DFT results

Ru2Al3 (I4/mmm), Bi substituting for Al (next to 6 Al and 8 Ru), 1 in 15
functional: v2-sregTM
density of states within about 0.4 eV of the Fermi energy: 0.240 states/eV per atom

intermetallic SrPt3Ga2 (P6/mmm)
functional: DFT-HSE06
V/N: 18 Å3/atom

Sr2GeO4 (P21/c), In substituting for Ge, 1 in 4
functional: DFT-HSE06
lattice parameter a: 5.905 Å
b-axis length: 7.343 Å
c-axis lattice parameter: 11.25 Å
⟨dNN⟩ (dopant site, 4-fold coordination): 2.036 Å
ΔV/V (per-atom volumes): 3.958 %

Nb5Ge2Sb (Fmmm)
functional: DFT-r2SCAN
lattice parameter a: 9.637 Å
b-axis length: 9.638 Å
c-axis lattice parameter: 12.13 Å